First-principles data

## Sc₁₂TiIn₃ in P4/mmm, neutral oxygen interstitial, 32-atom cell
r2SCAN+rVV10 results
density of states within about 0.4 eV of the Fermi level: 1.262 states/eV per atom

## Ca2Pt3PdGe4 in C222
PBEsol results
density of states within about 0.4 eV of the Fermi level: 0.477 states/eV per atom

## TiPt6Ga in P4/mmm
r2SCAN results
density of states within about 0.4 eV of the Fermi level: 0.475 states/eV per atom

## NiAs-type aluminum arsenide in P6₃/mmc, germanium substitutional on arsenic, 1 in 36
HSE06 results
density of states within about 0.4 eV of the Fermi level: 0.170 states/eV per atom

## Mg₃IrAu₂ in P4/mmm, indium substitutional on magnesium (next to 4 Au, 4 Ir and 6 Mg), 1 in 12
LDA results
remark: doubtful: the k-mesh, or the interpolation on it, may be too coarse
density of states within about 0.4 eV of the Fermi level: 0.271 states/eV per atom

## Y₆Au₅Sn in Cmmm
optPBE-vdW results
density of states within about 0.4 eV of the Fermi level: 0.748 states/eV per atom

## Mo4AlGeC2 in P-6m2, neutral Mo vacancy (site 1 of 2), 32-atom cell
mTASK results
density of states within about 0.4 eV of the Fermi level: 0.477 states/eV per atom

## NaLiRa2Ag2As4 in C222
LAK results
density of states within about 0.4 eV of the Fermi level: 0.105 states/eV per atom

## La2Pd4Ge3As in P4mm, neutral La vacancy (next to 8 Ge and 8 Pd), 30-atom cell
rVV10 results
density of states within about 0.4 eV of the Fermi level: 0.560 states/eV per atom

## Sn2Ge3 in C2, Bi substituting for Sn (next to 2 Ge and 2 Sn), 1 in 12
PBEsol results
density of states within about 0.4 eV of the Fermi level: 0.157 states/eV per atom

## Ba₃AlO in Pm3̄m
HSE06 results
density of states within about 0.4 eV of the Fermi level: 0.720 states/eV per atom
shear modulus (Hill average): 14.81 GPa
Young's modulus (Hill average): 38.79 GPa
elastic constant C11: 48.53 GPa
elastic constant C12: 26.65 GPa
elastic constant C44: 18.15 GPa

## TaGeTe₄ in Cmc2₁
rVV10 results
density of states within about 0.4 eV of the Fermi level: 0.432 states/eV per atom

## HfZrCS in P6̄m2
r2SCAN+D3(BJ) results
density of states within about 0.4 eV of the Fermi level: 0.208 states/eV per atom

## Ba₂Ir₂BGe₂ in C2/m, neutral germanium antisite on the boron site, 28-atom cell
r2SCAN+SOC results
density of states within about 0.4 eV of the Fermi level: 0.392 states/eV per atom

## Cr3MnGa2 in P4mm, Sn substituting for Ga (next to 6 Cr, 4 Ga and 4 Mn), 1 in 8
r2SCAN results
density of states within about 0.4 eV of the Fermi level: 0.740 states/eV per atom

## La₂NiAl₄Ge₂ in I4/mmm
optPBE-vdW results
density of states within about 0.4 eV of the Fermi level: 0.471 states/eV per atom

## Y₄Cu₂ZnGa in R3̄m, neutral vacant yttrium site (next to 4 Cu, 3 Ga and 1 Zn), 32-atom cell
PBEsol results
density of states within about 0.4 eV of the Fermi level: 0.821 states/eV per atom

## Ta₅NbC₆ in P3̄m1, neutral tantalum antisite on the niobium site, 48-atom cell
BEEF-vdW results
density of states within about 0.4 eV of the Fermi level: 0.305 states/eV per atom

## D022 VPt3 in I4/mmm, Ir substituting for Pt (site 2 of 2), 1 in 24
PBEsol results
density of states within about 0.4 eV of the Fermi level: 0.981 states/eV per atom
spin polarisation near the Fermi level: 8.91 %
net spin moment of the cell: 1.899 μB
largest spin moment on one atom: 0.289 μB

## YCuSi in P6₃/mmc, scandium substitutional on yttrium, 1 in 8
MS1 results
density of states within about 0.4 eV of the Fermi level: 0.423 states/eV per atom

## Ta₂N (ditantalum nitride) in P3̄1m, sulfur substitutional on nitrogen (site 2 of 2), 1 in 9
r2SCAN results
density of states within about 0.4 eV of the Fermi level: 0.404 states/eV per atom

## TiRuAgAl in I4̄m2, neutral silver antisite on the titanium site, 36-atom cell
HSE06 results
density of states within about 0.4 eV of the Fermi level: 0.324 states/eV per atom

## β-Nb2C in P-31m, Cd substituting for Nb, 1 in 18
r2SCAN results
density of states within about 0.4 eV of the Fermi level: 0.455 states/eV per atom

## LaSnBi₂ in C2/m
rMS-RPBEl results
density of states within about 0.4 eV of the Fermi level: 0.593 states/eV per atom

## NiSi (nickel monosilicide) in Pmmn, molybdenum substitutional on nickel, 1 in 16
HISS results
density of states within about 0.4 eV of the Fermi level: 0.158 states/eV per atom

## CaAuGa₆ in P4/mmm, copper substitutional on gold, 1 in 4
HSE06 results
density of states within about 0.4 eV of the Fermi level: 0.244 states/eV per atom

## ordered Ta₀.₂Nb₀.₈N in Cm, oxygen substitutional on nitrogen (site 4 of 5), 20% O
AM05 results
density of states within about 0.4 eV of the Fermi level: 0.326 states/eV per atom

## TaW3S5Se3 in Pm
GFN1-xTB (tight binding) results
remark: doubtful: the cell's symmetry or starting geometry may have kept it from a lower structure
density of states within about 0.4 eV of the Fermi level: 0.335 states/eV per atom

## CaY₂ZrP₄ in P2/m, neutral vacant yttrium site (site 1 of 2), 32-atom cell
r2SCAN results
density of states within about 0.4 eV of the Fermi level: 0.323 states/eV per atom

## Zr₃InB in Pm3̄m, carbon substitutional on boron, 12.5% C
OFR2 results
density of states within about 0.4 eV of the Fermi level: 0.563 states/eV per atom

## ZrNb₂Al₄ in I4/mmm
BEEF-vdW results
density of states within about 0.4 eV of the Fermi level: 0.456 states/eV per atom

## Zr₂IrP in P1̄
HSE06 results
density of states within about 0.4 eV of the Fermi level: 0.497 states/eV per atom